The step along [1-12] on the (110) surface of Ir (Fm-3m) (unreconstructed, one layer high, from the vicinal (7 5 -1) surface with terraces 6.6 Å wide) was studied in DFT-PBEsol, where its E_step(unrelaxed) − E_step(relaxed) per step period equals 82 meV, its additional missing neighbours per period along the step compared with the terraces (within 3.25 Å) equals 1, its periodicity L along the step direction equals 4.70 Å and its step height equals 1.36 Å.